When the neutral point defect Sn_Se (next to 3 Nb) in SnNbS₂Se₂ (P3m1) (24-atom cell, from the pure elements) is calculated with PBE+D3(BJ), the formation energy is 1.4 eV.

When Ga₂AlInAsPSb₂ (Cm) is calculated with HSE06 hybrid DFT (remark: doubtful: it includes the strain energy of another functional's geometry), the enthalpy of mixing ΔH_mix from the Cm end members InGa₃AsPSb₂ and InAl₃AsPSb₂ is -6.378 meV per atom.

When the neutral point defect Vac_Mg in Ti₂MnMgO₆ (R3) (40-atom cell) is calculated with DFT-LDA, the total magnetic moment per cell is 18 Bohr magnetons and the largest atomic spin magnetic moment is 4.505 Bohr magnetons.

When the (0 0 1) GaMn surface (P2₁3) (7.1 Å film) is calculated with PET-OMat-S (machine-learned potential), the surface energy is 1.2 J/m2.

We ran DFT (PBE) on the (0 0 1) NiRuGeSi surface (P2₁) (13.9 Å film) and found that its density of electronic states g(E) within roughly 0.2 eV on either side of the Fermi level is 0.450 states/eV per atom.

We ran revTPSS on the (1 0 0) ordered AlAs₀.₅Sb₀.₅ surface (P4̄m2) (10.6 Å film) and found that its calculated bandgap is 0.5 eV.

We ran DFT (PBEsol) on the (1 0 0) ordered InP₀.₄Sb₀.₆ surface (Imm2) (8.9 Å film) and found that its calculated minimum direct energy gap is 0.966 eV.

When a 2D form of Sb₂SSeTe (R3m) (1 layer) is calculated with DFT-LDA, the orientationally averaged effective hole mass (harmonic average) is 0.620 m0.

When the (010) surface of CoNiGeSi (Pmc21) (5.9 Å film) is calculated with r2SCAN meta-GGA, the work function Φ is 4.3 eV.

When the (0 1 0) NiPdCoFe₃ surface (Cm) (3.6 Å film) is calculated with SevenNet-l3i5 (machine-learned potential), the surface energy is 1.7 J/m2.

We ran r2SCAN meta-GGA on BiFe₂Ta₂Sb (P4̄m2) and found that its mean atomic volume is 18 Å3/atom.

When TiSiO₄ (titanium orthosilicate) (I4̄) is calculated with DFT (PBEsol), the calculated bandgap is 4.1 eV.